With ωB97X-D3(BJ), we obtain for gaseous Fe(OH) (name: hydroxoiron) (remark: a ground state's spin is unsure) a harmonic wavenumber (mode 1 of 3 in ascending order) of 370 cm-1, a harmonic wavenumber (mode 2 of 3 in ascending order) of 693 cm-1 and a harmonic wavenumber (mode 3 of 3 in ascending order) of 3955 cm-1.
With PBEsol at r2SCAN's lattice, we obtain for the hydrogen–carbon complex (H_i–C_Si) in diamond cubic silicon (charge +1, C3v symmetry, local vibrational mode: the highest of 4, mainly a stretch of C-H) a harmonic wavenumber (64-site cell) of 2654 cm-1.
Calculations on the band of the O-H stretch of OH bonded to two Hf (one mode per cell) at the reacting site before the step O-HfCl3* + H2O → O-HfCl2(OH)* + HCl (earlier: HfCl4 binds at O-H and loses Cl as HCl) on OH-covered monoclinic HfO2(-111) (2.3 terminal OH nm⁻², 2.3 bridging OH nm⁻²) (lateral cell size 1.3 nm²) with DFT (PBEsol) (remark: such values missed their lab check in r2SCAN+rVV10) yield a harmonic wavenumber of 3657 cm-1.
With r2SCAN+rVV10, we obtain for the band of the Hf-N stretch of N bonded to two C and Hf (mixed with the skeletal bend at N bonded to two C and Hf; rock of CH3 bonded to N; the 3rd highest in wavenumber of 3 such; one mode per cell) at the reacting site after the step O-H* + Hf(NEtMe)4 → O-Hf(NEtMe)3* + HNEtMe on amorphous SiO2 with 4.1 OH per nm² (1.5 nm² cell) (remark: such values missed their lab check in r2SCAN+rVV10; one small patch, and a learned potential made the glass; the product may have lower forms) a harmonic wavenumber of 497 cm-1 and a harmonic wavenumber with D in place of H of 448 cm-1.